{"formula": "Ge(100)-(2×1), with one SH and one H on each dimer, and every SH on the same side of the row", "case": "recoil ejection of SH from the surface, T = 0 K, supercell area 1.28 nm², one trajectory following a 3.325 eV outward normal recoil of the whole SH species, with its S atom 0.23 Å deeper than the topmost atom and 1 S–Ge bond to the surface", "xc": "r2SCAN molecular dynamics", "sphere-integrated magnetic moment on the SH fragment after 13.09 fs [Bohr magnetons]": 0.00, "sphere-integrated magnetic moment on the SH fragment after 26.08 fs [Bohr magnetons]": 0.00, "sphere-integrated magnetic moment on the SH fragment after 45.88 fs [Bohr magnetons]": 0.00, "sphere-integrated magnetic moment on the SH fragment after 70.08 fs [Bohr magnetons]": 0.42, "sphere-integrated magnetic moment on the SH fragment after 103.08 fs [Bohr magnetons]": 0.49}